PBE+D3(BJ) run on ZrSnS2Se2 (Pm) finished: atomic volume = 23.8 Å³/atom
PET-OMat-S (machine-learned potential) run on Pd4Se (P-421c) finished: atomic volume = 16.2 Å³/atom
PET-OMAD-S (machine-learned potential) run on Pt2InAs (Pmn21) finished: atomic volume = 17.7 Å³/atom
DFT-r2SCAN run on Li2TaNbO6 (R3) finished: atomic volume = 10.5 Å³/atom